β-Si<sub>3</sub>N<sub>4</sub>, S<sub>N</sub>, charge -2, spin 1/2, on the N site with 3 Si at a mean 1.74 Å, about C1 symmetry, nucleus: Si with 4 N at 1.69 to 1.75 Å, 5.46 Å from the atom with the most spin
functional: HSE06
remark: this charge is never the stable one; the isotropic part lacks core polarization
²⁹Si A-tensor principal component of least magnitude: -17.0 MHz
intermediate-magnitude principal value of the ²⁹Si hyperfine tensor: -17.2 MHz
largest-magnitude principal value of the ²⁹Si hyperfine tensor: -20.2 MHz

ionizing electron–Bi(SH)<sub>3</sub> collision in the gas phase that yields the Bi(SH)<sub>2</sub> cation, a neutral SH fragment and 2 free electrons
functional: B2GP-PLYP-D3(BJ)//ωB97X-D3(BJ)
remark: not checked against measurements
thermochemical threshold at 0 K: 9.54 eV

amorphous gallium zinc oxide with an atomic Ga:Zn ratio of 1:5, O atom (bonded to 4 Zn; 3.26 Å from the defect) at interstitial H (charge -1; as a hydroxyl; nearest metals Zn at 2.4 Å, Zn at 2.4 Å, Zn at 2.6 Å, Zn at 2.6 Å and Zn at 3.3 Å)
functional: LAK on r2SCAN geometries
remark: such values missed their lab check; a learned potential made the glass; it may ionize in a larger cell; metals trap two of the electrons, and in HSE06 such forms are almost never as stable as charge +1; includes a lasting rearrangement of the glass
¹⁷O NMR quadrupolar coupling parameter C_Q: 1.75 MHz

8-layer stack of BN in Ab Bc Ca Ab Bc Ca Ab Bc stacking, registry given bottom first, anions in caps
functional: LDA
remark: not checked against measurements
site-averaged electrostatic potential difference φ_2 − φ_1 (layers indexed bottom to top): 163.2 mV
site-averaged electrostatic potential difference φ_3 − φ_2 (layers indexed bottom to top): 147.8 mV
site-averaged electrostatic potential difference φ_4 − φ_3 (layers indexed bottom to top): 147.8 mV
site-averaged electrostatic potential difference φ_5 − φ_4 (layers indexed bottom to top): 147.8 mV
site-averaged electrostatic potential difference φ_6 − φ_5 (layers indexed bottom to top): 147.7 mV
site-averaged electrostatic potential difference φ_7 − φ_6 (layers indexed bottom to top): 147.6 mV

amorphous SiO<sub>2</sub> with an areal OH density of 4.1 groups/nm², reaction O-H* + BCl3 → O-BCl2* + HCl (first ligand exchange), 1.45 nm² slab cell
functional: rev-vdW-DF2//r2SCAN+rVV10
remark: not checked against measurements; one patch of a glass that a learned potential made
adsorption energy before reaction (negative if bound): -0.71 eV
reaction energy from separated reactants to separated products: -0.42 eV
overall reaction energy at the best site found, separated reactants to separated products: -0.63 eV
E<sub>rxn</sub> with the gaseous product still adsorbed, relative to the separated reactants: -0.74 eV
energy required to desorb the gaseous product: 0.32 eV

initially clean α-Al<sub>2</sub>O<sub>3</sub>(0001) surface after adsorption of 7.3 HCl molecules per nm², lateral cell area of 1.37 nm²
functional: r2SCAN+rVV10
remark: a rebuilt layer, which a real surface needn't reach; from a provisional projection
baseline mean ICOHP per surviving Al–O back bond, prior to modification, surface Al that goes on to bond 1 added Cl: -6.94 eV
final-state average ICOHP of the unbroken back bonds to O of surface Al atoms having 1 added Cl neighbours: -5.76 eV

cubic HfN (Fm-3m), zinc diffusing by the vacancy mechanism, at a Hf lattice site with a paired Hf vacancy, rich limits bounded by the pure elements or by spontaneously forming vacancies, no competing compounds included
functional: optB86b-vdW on r2SCAN geometries
remark: the same calculation in r2SCAN missed its lab check; diffusion in real samples may be far faster
activation energy for diffusion including vacancy formation in the hafnium-rich limit: 5.39 eV
activation energy for diffusion including vacancy formation in the nitrogen-rich limit: 3.73 eV

w-AlN, Cl<sub>N</sub>, charge state +2
functional: r2SCAN
Cl displacement from the ideal lattice site: 0.10 Å

TiSi2 (Fddd), free-standing 0.5 nm thick (111) film, with a the shortest axis and c the longest, 8 atomic layers, both faces Si-terminated and cut 0.28 Å above the next Si layer
functional: r2SCAN
remark: this method missed its lab check on elements' work functions; partly reconstructed from the ideal cut
electron work function: 4.75 eV

Al(hfac)(CH3) adsorbed on Ru(0001), hfac: hexafluoroacetylacetonate
functional: rev-vdW-DF2
largest C-C bond length inside the adsorbate: 1.52 Å
longest C-F bond length in the adsorbate: 1.38 Å

amorphous indium gallium oxide with an atomic In:Ga ratio of 2:1, O atom (bonded to 2 In and 1 Ga at 1.83 to 2.20 Å), quenched sample no. 1, free of defects
functional: r2SCAN
remark: such values missed their lab check; a learned potential made the glass
¹⁷O NMR quadrupolar coupling parameter C_Q: 5.34 MHz
asymmetry parameter of the nuclear quadrupole interaction: 0.26

amorphous indium zinc oxide with an atomic In:Zn ratio of 1:2, O atom (bonded to 2 In and 1 Zn at 1.94 to 2.10 Å), quenched sample no. 2, free of defects
functional: LAK on r2SCAN geometries
remark: such values missed their lab check; a learned potential made the glass
¹⁷O NMR quadrupolar coupling parameter C_Q: -3.56 MHz

cubic RuAl (Pm-3m), Co<sub>Ru</sub>
functional: optB86b-vdW on r2SCAN geometries
remark: not checked against measurements
solution energy of Co relative to bulk Co and bulk Ru: 0.10 eV

clean MgO(100), surface Mg atom (bonded to 5 O; 2.2 Å below the adsorbate-free surface's top heavy atom) beside intact adsorbed Si2Cl6, areal coverage of 0.71 per square nanometer
functional: r2SCAN on r2SCAN+rVV10 geometries
remark: a bond of the surface opens
Bader charge on Mg in the ground state: 1.66 e
Mg Bader charge (core-hole state, incl. hole charge): 2.26 e

amorphous phase of In-Ga-Zn-O with 1:1:4 cation stoichiometry, Zn atom (bonded to 5 O; to 6 O without the defect; 3.30 Å from the defect) at an O vacancy (charge +2; the missing O was bonded to 1 In and 3 Zn; nearest metals Zn at 2.0 Å, Zn at 2.3 Å, In at 2.4 Å, Zn at 2.6 Å and Zn at 3.3 Å)
functional: r2SCAN
remark: not checked against measurements; a learned potential made the glass; without the cell's charged background, about 0.2 eV higher per unit of positive charge; with the core hole its sign may differ
initial-state chemical shift of the Zn 1s binding energy from its mean in the defect-free film: -0.09 eV
initial-state zinc 1s core-electron binding energy minus that of the same atom without the defect: -0.09 eV

ZnF<sub>2</sub>(110) facet, reaction Zn* + F* + C2H6(g) → Zn(C2H5)* + HF(g) at a top Zn atom (originally bonded to 5 F), lateral cell area of 1.65 nm²
functional: HSE06-D3(BJ)//r2SCAN+rVV10
remark: not checked against measurements; a state may be metastable
ligand uptake energy (negative = exothermic): 2.09 eV

reaction CF3C(O)2CHC(CF3)O* → hfac* + O* on Cu(111), hfac: hexafluoroacetylacetonate
functional: rev-vdW-DF2
C–O distance in the transition state, breaking bond: 1.83 Å
rigid-slab imaginary frequency at the first-order saddle point, given as a positive number: 296 cm⁻¹
transition-state net Bader charge of the adsorbate: -1.85 e
ZPE correction to E<sub>a</sub>,fwd: -0.04 eV

an O vacancy near the interface of nitrided SiO2 on Si(001), 5.0 Å into the amorphous SiO2 from interface 1, total charge 0, reaction: Si-Si + H2 → Si-H + H-Si
functional: HSE06 + transition-state theory with a kT/h prefactor
remark: one path at one site in one model; not checked against measurements
log10 of the ZPE-corrected forward rate constant in s⁻¹ at 125 °C: -18.6
log10 of the ZPE-corrected forward rate constant in s⁻¹ at 400 °C: -5.5
log10(k<sub>reverse</sub> [s⁻¹]) at 125 °C, incl. ZPE: -14.2
log10(k<sub>reverse</sub> [s⁻¹]) at 400 °C, incl. ZPE: -2.9

gaseous Al(nPr)Cl, name: chloro(propyl)aluminium
functional: ωB97X-D3(BJ)
zero-point vibrational energy (ZPVE): 2.587 eV

bare W(110) versus amorphous Si3N4 with 4.3 NH2 and 4.3 NH per nm², initial uptake of HfCl4 after the inhibitor benzaldehyde (100 Pa; a full layer wherever it stays), precursor at 10 Pa
functional: transition-state theory on rev-vdW-DF2//r2SCAN+rVV10 (no better than guessing on published processes)
remark: this method missed its lab check on sticking probabilities; first steps on ideal surfaces, not a film's selectivity; one patch of a glass that a learned potential made; the limits are for a further step that takes 1 s or no time; the slab has a lower form; this approach missed its lab check on selectivity; uptake on Si3N4 may be too high; uptake on W(110) is rough
lower limit of log10 of the uptake-rate ratio W(110)/Si<sub>3</sub>N<sub>4</sub> at 150 °C: -2.3
lower limit of log10 of the uptake-rate ratio W(110)/Si<sub>3</sub>N<sub>4</sub> at 250 °C: -5.3
lower limit of log10 of the uptake-rate ratio W(110)/Si<sub>3</sub>N<sub>4</sub> at 350 °C: -7.3
upper limit of log10 of the uptake rate on W(110) over that on Si<sub>3</sub>N<sub>4</sub> at 150 °C: 0.0
upper limit of log10 of the uptake rate on W(110) over that on Si<sub>3</sub>N<sub>4</sub> at 250 °C: 0.0
upper limit of log10 of the uptake rate on W(110) over that on Si<sub>3</sub>N<sub>4</sub> at 350 °C: 0.0

gas-phase oxidative addition Mo(CH2CHCH2)Cp(CO) + H2O → MoH(CH2CHCH2)Cp(OH)(CO)
functional: transition-state theory with Eckart tunneling on r2SCAN-D4//ωB97X-D3(BJ)
remark: the same calculation in ωB97M-V missed its lab check on rates; part of the path wasn't followed, so the barrier may be higher; may be far slower at low pressure
decadic logarithm of the reaction rate constant in cm³ per molecule per second at 100 °C in the high-pressure limit: -14.6
decadic logarithm of the reaction rate constant in cm³ per molecule per second at 200 °C in the high-pressure limit: -14.5
decadic logarithm of the reaction rate constant in cm³ per molecule per second at 300 °C in the high-pressure limit: -14.3
decadic logarithm of the reaction rate constant in cm³ per molecule per second at 400 °C in the high-pressure limit: -14.2

hydrogen-terminated Si(111) surface with one H atom bonded to each topmost Si, reaction Si-H* + AlMe2(OiPr) → Si-AlMe(OiPr)* + CH4 (ligand exchange on a hydrogen-ended surface), periodic cell with a 1.15 nm² cross section
functional: HSE06-D3(BJ)//r2SCAN+rVV10
remark: not checked against measurements
energy barrier relative to the adsorbed reactants: 1.17 eV
E<sub>TS</sub> relative to the separated reactants: 0.54 eV
reverse energy barrier from the product state before desorption: 1.60 eV
effective activation barrier E<sub>eff</sub> (maximum height of any state above any preceding state, desorption included): 1.17 eV

gas-phase DEA channel SiF<sub>2</sub>(NH<sub>3</sub>) + e⁻ → SiF(NH<sub>3</sub>)⁻ (as loosely bound fragments) + F
functional: r2SCAN-D4//ωB97X-D3(BJ)
remark: not checked against measurements
thermochemical threshold at 0 K: 5.98 eV

clean TiN(100), reaction [C4H9S]* + WCl5 → Cl* + [C4H9S]WCl4 at a full inhibitor layer of butanethiol (bound by BuSH → C4H9S* + ½ H2; 5.6 per nm²), lateral cell area: 1.78 nm²
functional: optB88-vdW//r2SCAN+rVV10
remark: not checked against measurements; other bonds change too; the reference layer relaxed to a lower form
reaction energy from the separated reactants to the separated products: 0.78 eV